Simulation summary

Formula & Space group & Case & Theory & Result \\
\hline
SeTe & C2/m, #12 & under biaxial strain of +2% in the (001) plane, other dimensions fixed & r²SCAN+rVV10 & density of states within about 0.2 eV of the Fermi energy 0.301 states/eV per atom; average v_F 7.632 10⁵ m/s \\
Ta2Au3 & I4/mmm, #139 & uniaxial [100] strain of +2% & vdW-DF3-opt1 & density of states within about 0.2 eV of the Fermi energy 0.631 states/eV per atom \\
VIr2 & Cmcm, #63 & - & MS1 & density of states within about 0.2 eV of the Fermi energy 0.881 states/eV per atom \\
U2NiZnSn2 & P-6m2, #187 & - & r²SCAN+SOC & density of states within about 0.2 eV of the Fermi energy 1.039 states/eV per atom; largest local magnetic moment (spin contribution) 2.581 Bohr magnetons; magnitude of the largest atomic orbital magnetic moment 1.014 Bohr magnetons \\
SnCdSeTe & R3m, #160 & same cell size and shape as SnGeSeTe & rVV10 & density of states within about 0.2 eV of the Fermi energy 0.119 states/eV per atom \\
CrCu3 & Pmmn, #59 & - & DFT-LDA & density of states within about 0.2 eV of the Fermi energy 0.644 states/eV per atom; largest local magnetic moment (spin contribution) 2.960 Bohr magnetons \\
YFe2C2 & I4/mmm, #139 & - & optPBE-vdW & density of states within about 0.2 eV of the Fermi energy 0.557 states/eV per atom \\
SbTe2 & C2/m, #12 & same cell size and shape as AsTe2 & TASK & density of states within about 0.2 eV of the Fermi energy 0.403 states/eV per atom \\